Computed values

Compound; Space group; Case; measured; Method; Remark; Result
CsKNa₂Se₂; P4mm; -; -; vdW-DF3-opt2; -; electron effective mass m* 0.24 m₀
CaTi₂Ir₃; P4/mmm; -; -; GGA-PBEsol; without LO-TO splitting; top zone-centre optical mode 330 1/cm
Ir₂CoAl; -; thin film exposing the (112̄0) face, roughly 8 Å in thickness, outermost Al sites occupied by Cu; -; r2SCAN meta-GGA; -; net spin moment 0.50 μB/atom
InGa₂Al₂Sb₅ (010); Cm; 4.4 Å slab; -; GGA-PBEsol; -; computed band gap 1.16 eV
Mn₂CoNi₅; P4/mmm; silver dopant on a manganese site (next to 12 Ni), 1 out of 8; -; r2SCAN meta-GGA; -; substitutional energy 2.15 eV
BaTiO₃ (001); C2/m; 18.1 Å slab; BaTiO3 (phase not stated): electron affinity = 3.82 eV (conduction band minimum relative to vacuum); HSE06 hybrid DFT; -; electron affinity (EA) 2.19 eV
CdHg₂S₃; Cc; -; -; PET-MAD-S 1.6+D3(BJ) (machine-learned potential); -; B0 58 GPa
TaIr₅ (010); Cmmm; 11.6 Å slab; -; DFT-LDA; -; work function φ 4.68 eV